First-principles data

Compound	Space group	Case	Theory	Remark	Specific surface energy [J/m²]
TaMo2B2	P4/mbm	(100) surface, 12.1 Å film	GGA-PBEsol	-	3.26
Ti6CoCu(1 0 0) surface	I4/mmm	film thickness 10.5 Å	r2SCAN meta-GGA	-	1.91
Ta6Zn7(10-11) surface	R-3m	film thickness 8.5 Å	HSE06 hybrid DFT	doubtful: it includes the strain energy of another functional's geometry	2.56
ordered In0.2Al0.8P(1 0 0) surface	I-4	film thickness 17.5 Å	rMS-RPBEl	doubtful: it includes the strain energy of another functional's geometry	1.50
LiAuC2(11-20) surface	P-6m2	film thickness 13.1 Å	DFT-LDA	doubtful: it includes the strain energy of another functional's geometry	0.43
Eu2CN2Cl2	C2/m	(100) surface, 9.4 Å film	r2SCAN meta-GGA	-	0.78
Li2NiO3(0 1 0) surface	C2/m	film thickness 12.6 Å	GGA-PBEsol	-	2.45
RuO2(1 1 0) surface	C2/m	film thickness 9.0 Å	r2SCAN meta-GGA	-	1.78
V3W5(1 1 0) surface	P4/mmm	film thickness 6.5 Å	HISS	doubtful: it includes the strain energy of another functional's geometry	3.84
Zr3FeAl3Si2	P-62m	(10-10) surface, 22.8 Å film	PET-OMat-S (machine-learned potential)	-	1.53
YbB12(0 0 1) surface	Fm-3m	film thickness 11.2 Å	DFT-LDA	doubtful: it includes the strain energy of another functional's geometry	3.80
SrCa2Pd2(1 0 0) surface	P4/mbm	film thickness 11.8 Å	HSE06 hybrid DFT	doubtful: it includes the strain energy of another functional's geometry	0.64
Ru3Ir2NiAl2	P4/mmm	(110) surface, 7.7 Å film	r2SCAN meta-GGA	-	2.69
Rb2PbO3(1 0 0) surface	Pnma	film thickness 9.1 Å	HSE03	doubtful: it includes the strain energy of another functional's geometry	0.93
HfNbCN(11-20) surface	P3m1	film thickness 6.2 Å	r2SCAN meta-GGA	-	2.99
Ag2O3(1 1 0) surface	Fdd2	film thickness 12.1 Å	DFT-LDA	doubtful: it includes the strain energy of another functional's geometry	1.66
CaMnFeSi2(1 0 0) surface	I-4m2	film thickness 3.8 Å	BLYP	doubtful: it includes the strain energy of another functional's geometry	1.28
Pd2AgSn(1 1 0) surface	Fm-3m	film thickness 9.0 Å	r²SCAN+SOC	-	1.03
BaMgS2	Pnma	(001) surface, 13.8 Å film	MACE-MPA-0+D3(BJ) (machine-learned potential)	-	0.75
TiNi2Al5(1 0 0) surface	I4/mmm	film thickness 5.9 Å	HSE06 hybrid DFT	doubtful: it includes the strain energy of another functional's geometry	1.89
Co2PdNi6(0 0 1) surface	C2/m	film thickness 14.2 Å	DFT-LDA	doubtful: it includes the strain energy of another functional's geometry	3.57
PdNi4(0 0 1) surface	C2/m	film thickness 15.9 Å	MEAM (force field)	-	2.00
CdCN2	I-42d	(110) surface, 13.8 Å film	GGA-PBEsol	-	0.31
Ag3AuS2(0 1 0) surface	Ibam	film thickness 12.7 Å	r2SCAN meta-GGA	-	0.27
HfTi4C2N3(1 1 0) surface	I4mm	film thickness 4.3 Å	SevenNet-l3i5 (machine-learned potential)	-	1.41
La4InTe3(1 0 0) surface	I4/mmm	film thickness 9.6 Å	BLYP	doubtful: it includes the strain energy of another functional's geometry	0.35
Gd2AgZn(1 1 0) surface	P4/mmm	film thickness 5.1 Å	PBEsol+U+SOC	doubtful: it includes the strain energy of another functional's geometry	1.11
Pd5Au(0 1 0) surface	Cmmm	film thickness 11.7 Å	HSE06 hybrid DFT	doubtful: it includes the strain energy of another functional's geometry	1.51
Y2Rh2Zn	Immm	(100) surface, 10.2 Å film	optB88-vdW	doubtful: it includes the strain energy of another functional's geometry	1.65
Co2Pt2NiAl(0 1 0) surface	C2/m	film thickness 3.7 Å	HSE06 hybrid DFT	doubtful: it includes the strain energy of another functional's geometry	1.81
Y6BiSe5(0 1 0) surface	C2/m	film thickness 12.3 Å	HISS	doubtful: it includes the strain energy of another functional's geometry	0.88
Ba3Ag4Sn2(1 1 0) surface	C2/m	film thickness 8.9 Å	GGA-PBEsol	-	0.78